At the r2SCAN meta-GGA level, orthorhombic SnRhLa₃ (space group Pnma, #62) shows a net moment of 0.05 μB per atom.

At the DFT (PBEsol) level, rhombohedral ThSmN₂ (space group R3̄m, #166) (remark: 4f moments left out) shows a net moment of 0.00 μB per atom.

According to r2SCAN meta-GGA, rhombohedral Ti₄MgC₃ (space group R3̄m, #166) has a net moment of 0.00 μB per atom.

At the r2SCAN meta-GGA level, rhombohedral Al₃CuHf₂ (space group R3̄m, #166) (remark: the magnetic order is undecided) shows a net moment of 0.10 μB per atom.

According to r2SCAN meta-GGA, orthorhombic Ta₂C (space group Pbcn, #60) has a net moment of 0.00 μB per atom.

According to r²SCAN+rVV10, tetragonal Pt₂DyGe₂ (space group I4/mmm, #139) (remark: 4f moments left out) has a net moment of 0.00 μB per atom.

At the HSE06 hybrid DFT level, monoclinic SiPN₃ (space group P2₁, #4) shows a net moment of 0.00 μB per atom.

According to r²SCAN+U, monoclinic IrFeO₄ (space group P2/c, #13) has a net moment of 0.52 μB per atom.

At the HSEsol level, rhombohedral WIn₆O₁₂ (space group R3̄, #148) shows a net moment of 0.00 μB per atom.

At the HSEsol level, tetragonal BaC₄O₄ (space group I4/mcm, #140) shows a net moment of 0.00 μB per atom.

At the r²SCANh level, trigonal Sc₂TeO₆ (space group P321, #150) shows a net moment of 0.00 μB per atom.

At the r2SCAN meta-GGA level, hexagonal InMg₂N (space group P6₃/mmc, #194) shows a net moment of 0.00 μB per atom.

At the r²SCAN+rVV10 level, rhombohedral PbGe₃Te₄ (space group R3m, #160) shows a net moment of 0.00 μB per atom.

According to r²SCANh, nordenskiöldine (CaSnB₂O₆) has a net moment of 0.00 μB per atom.

At the r2SCAN meta-GGA level, tetragonal CdHg₂MgS₄ (space group I4̄2m, #121) shows a net moment of 0.00 μB per atom.

According to r2SCAN meta-GGA, rhombohedral Hf₆C (space group R3̄, #148) has a net moment of 0.00 μB per atom.